Compound & System & Theory & Remark & Total spin moment ms of the cell [Bohr magnetons] & Maximum site-projected spin moment [Bohr magnetons] \\
\hline
wurtzite aluminium arsenide & neutral vacant Al site, 72-site supercell & PBE+D3 & doubtful & 0.270 & 0.102 \\